When Mg5ZnO6 [R32] (+1% biaxial strain in the (0001) plane) is calculated with PET-OMat-S (machine-learned potential), the V/N is 11.6 Å³/atom. When InGa4P2Sb3 [R3m] (at 2 GPa) is calculated with r2SCAN, the V/N is 25.6 Å³/atom. When SrZrP2O8 [P-3] is calculated with r2SCAN, the V/N is 14.0 Å³/atom. When CoPSe [Pmn21] is calculated with LDA, the V/N is 14.3 Å³/atom. We ran r2SCAN on Ba2Ag [I4/mcm] and found that its V/N is 43.9 Å³/atom. When MgZrNi2 [P4/mmm] is calculated with LDA, the V/N is 14.8 Å³/atom. We ran HISS on Sn4MgS5 [R-3m] and found that its V/N is 23.2 Å³/atom. When ordered AlP0.5Sb0.5 [R3m] (at 3 GPa) is calculated with PET-MAD-S 1.6 (machine-learned potential), the V/N is 23.7 Å³/atom.